Compound, Space group, System, Theory, Result, lab value
ScPO4, I-4, +1.6% biaxial strain in the (001) plane, PBE, energy relative to the unstrained structure 1.791 meV/atom; avg. in-plane stress (+ = tension) 0.843 GPa, -
HfTa2NbC4, Pmm2, -, MS2, density of states N(E) averaged over approximately EF ± 0.2 eV 0.313 states/eV per atom, -
B32 LiAl, -, -, PET-OMat-S (machine-learned potential), E_f -0.19 eV per atom, formation enthalpy = -48.1 kJ/mol (298 K)
hexagonal close-packed Ni, -, -2.4% biaxial strain in the (11-20) plane, PBEsol, magnetization M 0.61 μB per atom, "unstrained Ni (fcc, Fm-3m): saturation moment per atom = 0.6 μB"